With r2SCAN+U+rVV10, we obtain for monoclinic Cs$_{2}$Cr$_{2}$Cl$_{5}$F (Cc, monoclinic) a largest altermagnetic splitting of 0.20 eV, a mean altermagnetic splitting of 0.045 eV and a lead of the best altermagnetic order over the best other of 7.5 meV per magnetic atom.
Calculations on monoclinic Li$_{2}$Fe$_{2}$OSe$_{3}$ (C2, monoclinic) with r²SCAN yield a largest altermagnetic splitting of 0.38 eV, a mean altermagnetic splitting of 0.101 eV and a lead of the best altermagnetic order over the best other of 80.7 meV per magnetic atom.
Calculations on KMn2O(BO3) (C2) with r2SCAN+U yield a largest altermagnetic splitting of 0.10 eV, a mean altermagnetic splitting of 0.023 eV and a lead of the best altermagnetic order over the best other of 4.4 meV per magnetic atom.
With r2SCAN+U, we obtain for schafarzikite-type CoAs$_{2}$O$_{4}$ a largest altermagnetic splitting of 0.21 eV, a mean altermagnetic splitting of 0.028 eV and a lead of the best altermagnetic order over the best other of 2.6 meV per magnetic atom.